Calculated properties

formula; space group; functional; Curie Weiss temperature [K]
La4CoO8; No. 65; r2SCAN+U; 8.0